1. MoReS2Se2, two-dimensional structure: PBEsol+SOC (remark: doubtful) WF 4.73 eV
2. WMo2SnTe8, two-dimensional structure, uniaxial ΔL/L_0 = +1.5% along the in-plane direction orthogonal to a shortest lattice vector: PBE+D3(BJ) (remark: doubtful) WF 4.55 eV
3. Ge2P2Te, two-dimensional structure: DFT (PBEsol) WF 4.98 eV
4. TiSSe, sheet, on the lattice of MoSSe: DFT (PBEsol) (remark: doubtful) WF 5.66 eV
5. SnSeTe, two-dimensional structure, cell parameters taken from MoSeTe: HSE06 hybrid DFT (remark: doubtful: this k-mesh is coarse for a metal) WF 5.92 eV
6. TaSnS3Se, two-dimensional structure, biaxial in-plane strain ε = +4%: PW91 (remark: doubtful) WF 5.68 eV
7. ZrSnS2Se2, two-dimensional structure: DFT (PBE) (remark: doubtful) WF 6.30 eV
8. TaMoSe4, two-dimensional structure: MS2 WF 5.59 eV
9. GeSc2SeTe3, sheet: HSE06 hybrid DFT (remark: doubtful) WF 5.04 eV
10. ordered TiS1.5Se0.5, two-dimensional structure: DFT (PBEsol) WF 5.60 eV
11. In2STe2, two-dimensional structure: PBE+D3(BJ) (remark: doubtful) WF 5.63 eV
12. Nb3SnS8, two-dimensional structure: DFT (PBEsol) WF 5.45 eV